{"compound": "Hf0.5Zr0.5O2 (polar orthorhombic, No. 29) doped with La and Ta on 6.25% and 6.25% of the cation sites respectively", "system": "(001) film, 0% biaxial strain, Hf14Zr14La2Ta2O64 SQS cell, homogeneous polarization switching via Pbcm with O crossing the cation planes", "method": "DFT-LDA", "remark": "the same calculation in r2SCAN+rVV10 missed its lab check; real films switch at far lower fields", "intrinsic coercive field for forward switching, from the steepest slope of the energy path [MV/cm]": 17.0, "intrinsic coercive field from the maximum slope of the switching path, backward [MV/cm]": 16.7}
{"compound": "Rh(CH2CHCH2)3(a) → Rh(CH2CHCH2)2(CH2CHCH)(a) + H(a) on the Rh(211) surface with a preadsorbed hydrogen density of 11.2 atoms/nm²", "system": "1.78 nm² of surface per periodic cell", "method": "optB88-vdW//rev-vdW-DF2", "remark": "the same calculation in rev-vdW-DF2 missed its lab check on clean surfaces' barriers; any barrier to entering the layer is left out; only an estimate, as no saddle converged", "apparent activation energy relative to the gas-phase reactant [eV]": -1.99}
{"compound": "interstitial H near the interface of Si3N4 on GaN(1-100)", "system": "4.6 Å into the amorphous Si3N4 from interface 2, bonded to 1 N at charge +1, bonded to 1 Si at charge -1", "method": "DFT (r2SCAN)", "remark": "one site in one model; a metastable level in HSE06; the same calculation in HSE06 missed its lab check", "ε(0/-1) − E_VBM, GaN [eV]": 1.09}
{"compound": "aluminum nitride", "system": "substitutional W impurity at the Al site (WAl), 1×10²⁰ defects per cm³ in the +2 charge state, 1 unpaired spin each, without phonon-carrier scattering, isotropic average", "method": "r2SCAN + T-matrix and Boltzmann transport", "remark": "this method missed its lab check on dopants that give free carriers; the defect's scattering is probably a little low; leaves out scattering by the defect's spin or reorientation; the force constants are rough", "phonon thermal conductivity k_ph at 300 K for a Casimir length of 20 nm [W/mK]": 26.2, "phonon thermal conductivity k_ph at 300 K for a Casimir length of 100 nm [W/mK]": 48.5, "phonon thermal conductivity k_ph at 300 K for a Casimir length of 1000 nm [W/mK]": 65.8}
{"compound": "cubic tungsten", "space_group": "Im-3m, No. 229", "system": "V solute substituting for W at the screw dislocation with Burgers vector 1/2⟨111⟩, 1/2⟨111⟩ dislocation, line along ⟨111⟩, one defect every 8.2 Å along the dislocation", "method": "DFT (PBEsol)", "nearest-neighbor distance of V at the dislocation core [Å]": 2.64, "Löwdin atomic charge of V at the dislocation core [e]": 0.33, "distance from the dislocation core center to the most stable site [Å]": 3.0, "excess Voronoi volume of the lowest-energy site, evaluated in the undecorated dislocation core [%]": 1.4}
{"compound": "a Si dangling bond (backed by two Si and one O) near the interface of HfO2/SiO2 on Si(001) (model 2)", "system": "0.5 Å into the Si from interface 4, the lower (001) face of Si against SiO2, total charge 0, reaction: Si• + H2 → Si-H + H", "method": "r2SCAN+rVV10", "remark": "one path at one site in one model; the same calculation in HSE06 missed its lab check", "reaction energy ΔE_r with non-interacting reactants and non-interacting products [eV]": 0.99}
{"compound": "bare Ir(111)", "system": "band of the bend of IrH bonded to 9 Ir and Si (the higher in wavenumber of 2 such; one mode per cell) at the reacting site before the step SiH2Cl* → SiH2* + Cl* (earlier: SiH2Cl2 dissociates at its bond to Cl), 1.0 nm² cell", "method": "rev-vdW-DF2", "remark": "not checked against measurements; one H had left the Si atom beforehand, which the equation doesn't show", "infrared intensity per cell for polarization perpendicular to the surface [km/mol]": 1.8}
{"compound": "amorphous Ga-Zn oxide (Ga:Zn = 2:1)", "system": "O atom (bonded to 2 Ga and 1 Zn at 1.84 to 1.94 Å) (the highest in coupling of 3 such), defect-free, quenched sample 5", "method": "DFT (r2SCAN)", "remark": "such values missed their lab check; a learned potential made the glass", "oxygen-17 quadrupolar coupling C_Q [MHz]": 5.77, "EFG asymmetry parameter η": 0.41}
{"compound": "α-cristobalite SiO2(101) with 4.9 single silanols per nm²", "system": "band of the symmetric Ru-C stretch of CH bonded to two C and Ru (mixed with the skeletal bend at Ru bonded to seven C and O; one mode per cell) at the reacting site after the step O-H* + RuCpEt(CO)2 → O-Ru(C5H5)(CO)2* + C2H6, 1.6 nm² cell", "method": "r2SCAN+rVV10", "remark": "such values missed their lab check in r2SCAN+rVV10; the product may have lower forms; less sure, as it couples to atoms that were held", "ω_harm [cm^-1]": 311, "harmonic frequency with H replaced by D [cm^-1]": 295}
{"compound": "step HCl(ad) + O(ad) → OH(ad) + Cl(ad) on the Si termination of PtSi(011) (axis convention b < a < c)", "method": "harmonic transition-state theory on optB88-vdW//rev-vdW-DF2", "remark": "the same calculation in rev-vdW-DF2 missed its lab check on barriers; the surface itself rearranges", "log10 of the forward rate constant in site⁻¹ s⁻¹ at 200 °C and unit coverages": 8.3, "log10 of the forward rate constant in site⁻¹ s⁻¹ at 300 °C and unit coverages": 8.9, "log10 of the forward rate constant in site⁻¹ s⁻¹ at 400 °C and unit coverages": 9.3, "log10 of the reverse rate coefficient in s⁻¹ per surface site at 300 °C, for unit coverages of the reacting species": -9.6}
{"compound": "otherwise H-passivated (110) surface of Si", "system": "band of the symmetric C-H stretch of CH3 bonded to Si (one mode per cell) at the reacting site after the step SiH3CH3(g) → SiH2CH3* + H* (at two bonded surface atoms (bare Ge and bare Ge)), cell covering 1.3 square nanometres", "method": "rev-vdW-DF2", "remark": "the product may have lower forms", "ω_harm [cm^-1]": 2936}
{"compound": "clean monoclinic HfO2(-111) slab", "system": "N atom (in C4H10N; bonded to 2 C, and to Hf of the surface) of the adsorbed product of the step SiH2(NEt2)2 → SiH2(NEt2)* + NEt2*, at a coverage of 0.76/nm²", "method": "r2SCAN ΔSCF on r2SCAN+rVV10 geometries", "remark": "its lab check passed, but had no case like this; the product may have lower forms", "N 1s core ionization energy (relative to the vacuum level of the surface with no adsorbate, calibrated using one experimental peak) [eV]": 401.91}
{"compound": "trigonal diniobium nitride", "space_group": "P-31m, No. 162", "system": "substitutional Au impurity at the Nb site (AuNb)", "method": "optB86b-vdW on r2SCAN geometries", "remark": "not checked against measurements", "Au impurity formation energy, referenced to bulk Au and bulk Nb [eV]": 3.19}
{"compound": "glassy CaMgSi2O6", "system": "reaction Mg-O + HF → Mg-F + H-O of one molecule with one Mg-O bond, at one 2 Å bond picked for a low transition state, with the attacked Mg bonded to 5 O, and the leaving O to 1 Si, 2 Mg and 1 Ca at angles of 93°, 113° and 118° to the bond, before the molecule comes", "method": "r2SCAN+rVV10", "remark": "a learned potential made the glass", "Bader charge on the attacked Mg atom [e]": 1.69, "Bader charge of the leaving oxygen [e]": -1.62}
{"compound": "aqueous conversion of [Cu(H2P2O7)(H2O)2]⁻ (distorted T-shaped, singlet, ligand bound by 1 phosphoryl O, protonated at phosphoryl O ×2) to [Cu(H2P2O7)(H2O)3]⁻ (tetrahedral, singlet, ligand bound by 1 phosphoryl O, protonated at phosphoryl O ×2)", "system": "balanced by liquid water; ligand, in any protonation state: pyrophosphate", "method": "PBE0-D3(BJ)/SMD//B3LYP-D4 with no outer waters", "remark": "not checked against measurements", "standard Gibbs energy change (ΔG°, 25 °C) [kJ/mol]": 12.0}
{"compound": "the reaction SiH3N(CH3)2* → N(CH3)2* + SiH3* on Co/Si-terminated CoSi(100) precovered with 1.3 iPr-amd per nm²", "system": "1.56 nm² cell, iPr-amd: N,N'-diisopropylacetamidinate", "method": "RPBE//rev-vdW-DF2", "remark": "the program warned about an electronic state; only an estimate, as no saddle converged; the clean surface's cell may differ in width", "transition-state energy relative to that on the clean surface, both referenced to the gas phase [eV]": 1.49}
{"compound": "monoclinic (P21/c) Hf0.5Zr0.5O2 where La occupies 6.25% of the cation sites and H occupies 3.12% of the anion sites", "system": "0 GPa, Hf15Zr15La2O62H2 quasirandom supercell, single configuration", "method": "DFT (r2SCAN)", "mean static relative permittivity at constant strain": 19.6, "lowest principal low-frequency permittivity at constant strain, electronic plus ionic": 16.3, "intermediate principal clamped static permittivity ε^S": 20.6, "largest principal static ε_r at constant strain": 21.9}
{"compound": "Al2O3/GaN(0001)", "system": "O vacancy with added 2 H (charge +4; 1.7 Å into the amorphous Al2O3 from the interface at the Ga face (0001) of GaN; nearest its centre are O at 1.0 Å, Al at 1.4 Å and H at 2.0 Å) in a stack", "method": "PBEsol on HSE06 geometries", "remark": "atoms' shifts narrowly missed their lab check; one small model of the interface; the glass has partly ordered; includes a wider rearrangement of the stack; the passivant doesn't stay bonded at the defect", "initial-state contribution to the defect-induced O 1s binding-energy shift of an atom 4.3 Å from the defect's center [eV]": 1.19}
{"compound": "the aqueous cleavage of the Si-O bond of Si(OSiH3)2Cl-OSiH3 (a cluster model of SiO2) by H3PO4", "system": "3 further explicit waters, etchant at 1 mol/L, associative path", "method": "ωB97M-V/C-PCM//B3LYP-D4", "remark": "this method missed its lab check", "G(adduct intermediate) − G(separated reactants) at 25 °C [kJ/mol]": 36.5}
{"compound": "indium antimonide", "system": "substitutional Ir impurity at the In site (IrIn)", "method": "DD-RSH-CAM", "minimum Ir–Sb interatomic distance in charge state 0 [Å]": 2.54, "off-center displacement of Ir (charge state 0) [Å]": 0.19}
{"compound": "interstitial C defect in the near-interface region of an Al2O3/4H-SiC(0001) stack", "system": "1.7 Å into the 4H-SiC from interface 2, the C face, (000-1), of 4H-SiC against Al2O3, bonded to 2 C at charge +2, bonded to 2 C + 1 Si at charge -2", "method": "hybrid DFT (HSE06)", "remark": "one site in one model; the defect moves or rebonds away from this site", "spin-only total magnetic moment of the supercell, charge state +1 [μB]": 1, "shortest bond distance from the C atom, to a neighboring C, charge state +1 [Å]": 1.369, "IAO atomic charge of C for the defect in charge state +1 [e]": 0.00, "largest Hirshfeld-projected spin on any one atom, an C atom, charge state +1 [μB]": 0.32}
{"compound": "4H-SiC", "space_group": "P63mc", "system": "Al on Si's site next to C on Si's site, 4H polytype, charge -1, on the Si site with 4 C at 1.88 to 1.89 Å", "method": "DFT (r2SCAN)", "net Bader charge of one carbon atom located 3.4 Å from the centre of the defect [e]": -2.78, "mean QTAIM charge q(Si) of 2 atoms 3.5 Å from the centre of the defect [e]": 2.73, "mean QTAIM charge q(Si) of 2 atoms 4.0 Å from the centre of the defect [e]": 2.71, "mean QTAIM charge q(Si) of 2 atoms 4.1 Å from the centre of the defect [e]": 2.74, "net Bader charge of one silicon atom located 4.5 Å from the centre of the defect [e]": 2.71}
{"compound": "reduction [Cu(C9H6NO)(H2O)4]⁺ + e⁻ = [Cu(C9H6NO)(H2O)] + 3 H2O in aqueous solution", "system": "ligand, in any protonation state: 8-hydroxyquinolinate", "method": "ωB97M-V/SMD//B3LYP-D4 with no outer waters and a literature proton hydration energy", "remark": "this method missed its lab check; the method's mean absolute error on like measurements is 0.49 V", "standard reduction potential E° versus the standard hydrogen electrode [V]": 0.24}
{"compound": "amorphous oxide with a metal composition of In:Ga:Zn = 1:3:2", "system": "Ga atom (bonded to 4 O; 3.55 Å from the defect) (the lower in shift of 2 such) at interstitial H (charge +1; as a hydroxyl; nearest metals Zn at 2.4 Å, In at 2.5 Å, Zn at 2.6 Å, Ga at 2.8 Å and Zn at 3.5 Å)", "method": "DFT (r2SCAN)", "remark": "not checked against measurements; a learned potential made the glass; without the cell's charged background, about 0.2 eV higher per unit of positive charge; with the core hole its sign may differ", "Ga 1s XPS binding energy shift (initial-state approximation) referenced to the mean of all Ga sites in the defect-free film [eV]": -0.13, "Ga 1s binding energy shift without final-state effects, relative to the same atom in the absence of the defect [eV]": 0.11}
{"compound": "wurtzite Ga0.67Sc0.33N(0001) thin-film capacitor with its top and bottom Ir(111) electrodes shorted together", "system": "single-domain film of 8 cation layers, minority cations ordered in zigzag chains, sharp interfaces, fcc Ir electrodes strained to the film lattice", "method": "RPBE on r2SCAN+rVV10 geometries", "remark": "the same calculation in r2SCAN+rVV10 missed its lab check; includes any change in the interface's bonding", "n-type Schottky barrier for P away from the electrode relative to P toward it [eV]": -0.47}
{"compound": "aqueous Si–H oxidation of SiH(OH)2-H with H2O2 as the oxidant", "system": "3 additional explicit water molecules, 1 M etchant, single-step oxidation", "method": "DLPNO-CCSD(T)/CBS//B3LYP-D4 plus ωB97M-V/SMD solvation", "remark": "this method missed its lab check; the change with temperature is unreliable", "log10(k_Eyring/s⁻¹) per bond at 80 °C with 1 mol/L etchant": -6.4}
{"compound": "Cl-substituted α-Al2O3(1-102) (initially bare, 4.1 O replaced per nm², 2 Cl per replaced O)", "system": "removal of one surface atom as AlCl3(g), simulation cell with a 1.22 nm² cross-section parallel to the surface", "method": "rev-vdW-DF2//r2SCAN+rVV10", "remark": "not checked against measurements; a rebuilt layer, which a real surface needn't reach; an upper bound", "removal energy at the easiest site found, with any ligands taken from the surface [eV]": 3.45}
{"compound": "TiSi2", "space_group": "Cmcm", "system": "Al migration by the interstitial mechanism, axes a < c < b", "method": "RPBE on r2SCAN geometries", "remark": "not checked against measurements", "migration energy in the (010) plane [eV]": 1.00, "migration barrier in all three dimensions [eV]": 1.79, "formation energy of the highest transition state for Al migration, referenced to bulk Al [eV]": 5.01}
{"compound": "H_i near the SiO2/Al0.25Ga0.75N interface, both polar faces of Al0.25Ga0.75N", "system": "0.0 Å into the amorphous SiO2 from interface 2, the N face, (000-1), of Al0.25Ga0.75N against SiO2, bonded to 1 O at charge +1, bonded to 1 N at charge -1, Fermi level at the VBM of Al0.25Ga0.75N, against H2 molecules", "method": "DFT (r2SCAN)", "remark": "one site in one model; the H stays a proton, with its electrons on the stack's own atoms; not checked against measurements", "formation energy of the 0 charge state [eV]": 0.70, "formation energy of the -1 charge state [eV]": 3.18}
{"compound": "elementary step SiClI* + * → SiI* + Cl* on Mo5Si3(110) with Si termination", "method": "harmonic transition-state theory on rev-vdW-DF2", "remark": "this method missed its lab check on barriers", "log10 k_f(200 °C) in s⁻¹": 4.6, "log10 k_f(300 °C) in s⁻¹": 6.0, "log10 k_f(400 °C) in s⁻¹": 6.9, "log10 of the reverse rate coefficient in s⁻¹ per surface site at 300 °C, for unit coverages of the reacting species": 3.0}
{"compound": "tetragonal Os2Al3", "space_group": "I4/mmm, No. 139", "system": "freestanding NW (wire axis ∥ [100], D = 1.06 nm), 20 atoms per unit cell, composition Al12Os8", "method": "DFT (r2SCAN)", "broken-bond fraction of the ideal bulk-truncated structure (bulk bonds ≤ 3.2 Å) [%]": 24, "ratio of undercoordinated to total atoms N_uc/N_tot for the ideal bulk truncation [%]": 80}
{"compound": "adsorbate-free Pt(111)", "system": "reaction WF6 → WF5* + F* (dissociative adsorption), cell cross-section 1.07 nm² parallel to the surface", "method": "r2SCAN+rVV10", "remark": "its electronic state is in doubt", "Bader charge of the reacting Pt atom at the transition state [e]": 0.30, "Bader charge of the reacting W atom at the transition state [e]": 3.12, "Bader charge of the reacting F atom at the transition state [e]": -0.58}